Simulation summary

coccinite (HgI<sub>2</sub>) | r2SCAN+rVV10 | theoretical smallest direct gap 1.373 eV [expt.: band gap = 2.1 eV (tetragonal (red), single crystal)]
Ni<sub>2</sub>GeSi in Pmn2<sub>1</sub>, No. 31, -1.2% uniaxial strain along [100] | SevenNet-0 (machine-learned potential) | energy relative to the unstrained cell 0.140 meV/atom | uniaxial stress, positive in tension -0.267 GPa